{"compound": "F₂HLi₃", "space_group": "C2/c, monoclinic", "method": "optB88-vdW", "remark": "doubtful: it includes the strain energy of another functional's geometry", "energy of mixing from LiF and LiH in the Fm-3m structure [meV/atom]": 16.73}